{"compound": "gallium(II) telluride", "space_group": "R3m, no. 160", "observed": "GaTe (C2/m): formation enthalpy -78.8 kJ/mol (298 K, calorimetry)", "method": "PBEsol+D3(BJ)", "remark": "doubtful: it includes the strain energy of another functional's geometry", "E_form [eV per atom]": -0.24}
{"compound": "CoWTa", "space_group": "P3m1, no. 156", "method": "EAM (force field)", "volume [Å³ per atom]": 15.3}
{"compound": "MnCdS2", "space_group": "R3m, no. 160", "method": "PET-OMat-S (machine-learned potential)", "remark": "not the ground state", "lowest optical-branch frequency at the BZ center (negative for an imaginary mode) [cm⁻¹]": 48.33}
{"compound": "Sc3In3AlN7", "space_group": "Cm", "system": "+3% biaxial strain in the (001) plane, other dimensions held", "method": "PBE", "remark": "doubtful", "hole effective mass (harmonic mean over directions) [m0]": 0.825}
{"compound": "yttrium monoaluminate", "space_group": "Imma, no. 74", "observed": "YAlO3 (perovskite, Pnma): formation enthalpy -1813.4 kJ/mol (298 K)", "method": "AM05", "remark": "doubtful: it includes the strain energy of another functional's geometry", "E_form [eV per atom]": -3.38}
{"compound": "Pd3PtSi4", "space_group": "Pm, no. 6", "system": "+1.2% biaxial strain in the (010) plane", "method": "PBE", "near-Fermi-level density of states (DOS, window half-width ≈ 0.2 eV) [states/eV per atom]": 0.272, "E(ε) − E(0) [meV per atom]": 2.396, "⟨σ∥⟩ (tension positive) [GPa]": 1.900}
{"compound": "lead titanium oxide", "space_group": "Pm-3m, no. 221", "system": "at 8 GPa", "observed": "PbTiO3 (tetragonal, P4mm) at ambient pressure: highest zone-centre phonon 794 cm⁻¹ (single crystal, A1(LO3) mode, Raman)", "method": "r2SCAN", "remark": "without LO-TO splitting", "highest optical phonon frequency at Γ [cm⁻¹]": 538}
{"compound": "PtTiSi", "space_group": "Pnma, no. 62", "system": "-2.4% biaxial strain in the (100) plane", "method": "r2SCAN", "E(ε) − E(0) [meV per atom]": 21.15, "⟨σ∥⟩ (tension positive) [GPa]": -9.637}
{"compound": "MnPt2Fe", "space_group": "Pmmm, no. 47", "system": "-1% uniaxial strain along [010]", "method": "PBEsol", "volume [Å³ per atom]": 13.6}
{"compound": "Al4TeSeS2", "space_group": "P3m1, no. 156", "method": "PET-OMAD-S+D3(BJ) (machine-learned potential)", "remark": "without LO-TO splitting", "highest optical phonon frequency at Γ [cm⁻¹]": 471}
{"compound": "ordered Sc0.5In0.5N", "space_group": "P3m1, no. 156", "method": "LDA", "electron band mass [m0]": 0.22}
{"compound": "Hf2SnBaO6", "space_group": "P4/mmm, no. 123", "method": "MACE-MPA-0 (machine-learned potential)", "elastic stiffness constant C44 [GPa]": 57.00, "Voigt-Reuss-Hill Poisson ratio ν_VRH": 0.300, "longitudinal sound speed in the polycrystalline material [km/s]": 5.785, "transverse acoustic velocity vT in polycrystalline form [km/s]": 3.093, "θD^el [K]": 421.1}